Computed values

PBEsol predicts that Cu3HgAl8 in #221 has a bulk modulus of 97 GPa.
SevenNet-l3i5 (machine-learned potential) predicts that Cu4Zn2SiGeS8 in #6 has a bulk modulus of 72 GPa.
LDA gives Cd2SnSiAs4 in I-4 a bulk modulus of 67 GPa.
vdW-DF2 predicts that CaHgO2 in #194 has a bulk modulus of 67 GPa.